formula & space group & case & functional & result & measured \\
\hline
LaTi$_{3}$O$_{7}$ & P2$_{1}$/m, #11 & S$_{\mathrm{O}}$ center (site 5 of 7), 1/28 substitution & r2SCAN & substitution energy 3.87 eV & - \\
Ti3AgS6 & R-3 & (11-20) surface, 11.7 Å film & BEEF-vdW & work function 5.64 eV & - \\
Ge2SbTe3 & P21/m & - & HSE06 & theoretical band gap 0.00 eV & - \\
calcium nitride & P-3m1, #164 & - & LDA & theoretical band gap 1.65 eV & Ca3N2 (α, anti-bixbyite, Ia-3): band gap 1.55 eV \\